Computed values

We ran r2SCAN meta-GGA on cubic OsGe (P213) and found that its E_form is 0.12 eV atom⁻¹.